Simulation summary

Na₆(PO₄)₂·H₂O(101) surface (space group C2/c, monoclinic) (NaO-terminated, with Na beneath) was studied in r2SCAN meta-GGA, where its offset of occupied surface levels above the VB edge equals 0.64 eV, its energy separation of unfilled surface states below the conduction-band bottom equals 0.38 eV and its isotropic part of the surface stress tensor (positive for tension) equals 0.6 N/m. The point defect Va_V (q = 0) in orthorhombic VCaO₃ (space group Pnma, orthorhombic) (under vanadium-rich conditions) was studied in r2SCAN+U, where its defect formation enthalpy ΔHf equals 5.2 eV. The point defect Hᵢ in ordered Mg₀.₂₅Hg₀.₇₅Se (space group P4̄3m, cubic) was studied in HSE06 hybrid DFT, where its (+/0) donor level above the valence band equals 0.77 eV and its (+/0) donor level below the conduction band equals 0.00 eV. A (102̄)-oriented surface of Sn₃(PO₄)₂ (tin(II) phosphate) (space group P2₁/c, monoclinic) (O-terminated, with O and 2 Sn beneath, from the bulk band edges) was studied in r2SCAN meta-GGA, where its E_vac − E_CBM equals 2.6 eV. Zn₃Cu₂Sc₂(010) surface (space group C2/m, monoclinic) (Zn3Cu2Sc2-terminated, with Zn3Cu2Sc2 beneath) was studied in r2SCAN meta-GGA, where its isotropic part of the surface stress tensor (positive for tension) equals 0.7 N/m. Within r2SCAN meta-GGA, the point defect Vac_Mn (q = 0) in CsCl-type NiMn (under manganese-rich conditions) is found to have a formation energy of the unrelaxed defect of 2.12 eV and a change in total magnetic moment of -4.4 Bohr magnetons. The Ta_Mo–N_S center in 2H-molybdenum disulfide (space group P6₃/mmc, hexagonal) was studied in r2SCAN meta-GGA, where its (0/-) acceptor level above the valence band equals 0.16 eV and its (-/2-) double acceptor level above the valence band equals 0.60 eV. The point defect Sb_Si in Al₂Fe₃Si₃ (space group P1̄, triclinic) (2i site at (0.46, 0.59, 0.65), under the growth conditions most favorable for the defect) was studied in r2SCAN with HSE06 band edges, where its defect formation enthalpy with the Fermi energy at midgap equals 1.93 eV. Within r2SCAN meta-GGA, the Vac_O–N_O center in cubic yttrium oxide is found to have a metastable (4+/3+) transition level above the valence band of 0.68 eV and a metastable (3+/2+) triple donor level above the valence band of 0.51 eV. Cs₂PtN₅O₁₅ (space group P3₂21, trigonal) was studied in r2SCAN meta-GGA, where its N–O nearest-neighbor distance equals 1.21 Å, its Pt–O nearest-neighbor distance equals 2.00 Å and its Cs–O nearest-neighbor distance equals 2.99 Å. Within r2SCAN meta-GGA, SnCrO₄ (space group P2₁/c, monoclinic) is found to have a Cr spin moment magnitude (with SOC) of 1.78 Bohr magnetons and a spin contribution to the total magnetic moment with SOC of 2.00 μB per formula unit. Within HSE06 hybrid DFT, the N_O–Al_Ga center in InGaZnO₄ (IGZO) (space group P2/m, monoclinic) (modeled as an ordered alloy) (remark: Al_Ga–N_O(+4) has rearranged away from the named sites; Al_Ga–N_O(+4) may not be converged) is found to have a (4+/2+) transition level above the valence band of 1.07 eV and a (4+/2+) transition level below the conduction band of 1.91 eV.